Simulation summary

chalcopyrite AgGaS2 in I-42d, (110) surface, 8.0 Å film
functional: HSE06@PBE
calculated smallest direct gap: 2.916 eV
observed: bulk AgGaS2 (I-42d): band gap = 2.73 eV (direct)

LaTlSSe(11-20) in R3m, thickness t = 8.6 Å
functional: N12-SX
calculated smallest direct gap: 2.929 eV

AsO2 in Pnma, isolated sheet, 1 monolayer
functional: HSEsol
calculated smallest direct gap: 5.481 eV

GeO2(100) in Pnma, thickness t = 4.8 Å
functional: HSE12
calculated smallest direct gap: 5.155 eV
observed: bulk GeO2 (rutile, P42/mnm): band gap = 4.68 eV

Bi2In3SbTe9 in Cm, isolated sheet, 2L
functional: HSE06+D3
calculated smallest direct gap: 0.956 eV

Ba2CdBi2 in Cmc21, (100) surface, 10.0 Å film
functional: HSEsol
calculated smallest direct gap: 0.786 eV

HgPb2Br4(110) in C2/m, thickness t = 12.7 Å
functional: HSE
calculated smallest direct gap: 2.557 eV

KNaTeBr6 in P312
functional: HISS
calculated smallest direct gap: 3.527 eV

PbS(010) in P21/m, thickness t = 4.0 Å
functional: WC
calculated smallest direct gap: 1.634 eV
observed: bulk PbS (rocksalt, Fm-3m): smallest direct gap = 0.41 eV (300 K, direct)

Cd2ZnSeTe2 in Cmc21
functional: GGA-PBEsol
calculated smallest direct gap: 0.753 eV

CaAl2Se4, film with its surfaces parallel to the (100) planes, thickness ≈ 7 Å, indices referred to the ordered cell, Te substituted for the outermost Se
functional: LDA
calculated smallest direct gap: 2.373 eV

ordered In0.2Ga0.8As0.4Sb0.6 in I-4m2
functional: HISS
calculated smallest direct gap: 0.725 eV
hole mass (harmonic mean over directions): 0.101 m_e

CaMgGe(100) in P4/nmm, thickness t = 13.1 Å
functional: LDA
remark: doubtful: the gap is so narrow that the bands may be crossed or inverted
calculated smallest direct gap: 0.063 eV

Sb2OS2(110) in Cmc21, thickness t = 7.4 Å
functional: HSE
calculated smallest direct gap: 2.936 eV

MgAgCl3(10-11) in R-3, thickness t = 10.7 Å
functional: HSEsol
calculated smallest direct gap: 4.574 eV

LiZrRhSn in F-43m, (110) surface, 4.5 Å film
functional: HSE
calculated smallest direct gap: 0.696 eV

SrHgO2, film with its surfaces parallel to the (11-20) planes, approx. thickness 12 Å, Cd instead of the outermost Hg
functional: HSE
calculated smallest direct gap: 3.788 eV

Ba2PN3(001) in P-1, thickness t = 12.5 Å
functional: HSE
calculated smallest direct gap: 2.888 eV

ordered CdS0.2Te0.8(11-20) in R3m, thickness t = 6.8 Å
functional: LDA
calculated smallest direct gap: 1.458 eV

PdGeS3 in Cmc21, isolated sheet, 3L
functional: HLE16
remark: doubtful: the cell may not be fully relaxed
calculated smallest direct gap: 1.149 eV

ordered Sr0.8Ca0.2S(100) in I4/mmm, thickness t = 4.2 Å
functional: BLYP
calculated smallest direct gap: 2.634 eV

K2MgH4 in I4/mmm
functional: HSE
calculated smallest direct gap: 4.932 eV

RhClI2 in C2/m, isolated sheet, 1 monolayer
functional: rVV10
calculated smallest direct gap: 1.234 eV

In2Al3PAs4 in Cm, (010) surface, 6.1 Å film
functional: HSE
calculated smallest direct gap: 1.299 eV

Be2CdSe3 in Fdd2
functional: HSEsol
calculated smallest direct gap: 3.265 eV

ScBi3O6 in P21/c, (010) surface, 6.2 Å film
functional: HSE
calculated smallest direct gap: 3.500 eV

KNO2 in P21/c
functional: HSE12s
calculated smallest direct gap: 5.100 eV

CsSnSb in C2/m, (010) surface, 8.9 Å film
functional: HISS
calculated smallest direct gap: 0.886 eV

HfPt3Se8 in C2/m, sheet, 2 layers
functional: HSE06+D3
calculated smallest direct gap: 1.373 eV

Mg3BN3(0001) in P63/m, thickness t = 6.7 Å
functional: HSE
calculated smallest direct gap: 3.155 eV

AgSeO3 in P-1, isolated sheet, 1 monolayer
functional: HSE06+D3(BJ)
calculated smallest direct gap: 1.482 eV

CuInS2 in Pna21
functional: HSE
calculated smallest direct gap: 1.337 eV
observed: CuInS2 (chalcopyrite, I-42d): band gap = 1.5 eV (298 K)